{"compound": "rutile-type PdF2", "system": "(001) slab, slab thickness = 8.7 Å", "method": "PBEsol", "DOS within ~0.2 eV of EF [states/eV per atom]": 0.824}